Calculated properties

r2SCAN predicts that an iridium substitutional (IrSi) in diamond cubic silicon (neutral, 1 unpaired electron) (remark: rough, as its electronic state depends on the k-points) has an off-centre shift of iridium relative to the lattice site of 0.09 Å.